[DFT (LDA)] Ca6SnSiO2 (Fm-3m) (remark: doubtful: it includes the strain energy of another functional's geometry): energy of mixing from Ca3SiO and Ca3SnO in the Imma structure = 5.346 meV/atom